rev-vdW-DF2 run on reaction Ni(iPr-amd)2* → Ni(iPr-amd)* + iPr-amd* on Ni/Si-terminated NiSi(111) precovered with 2.6 H per nm², 1.54 nm² cell, iPr-amd: N,N'-diisopropylacetamidinate (remark: the layer rearranges into a higher form than its reference, and a lower one may exist) finished: stretched Ni-N bond length in the TS geometry (bond breaking) = 2.63 Å, absolute value of the transition-state imaginary frequency, frozen slab = 38 cm^-1, net adsorbate charge at the transition state from Bader analysis = -1.52 e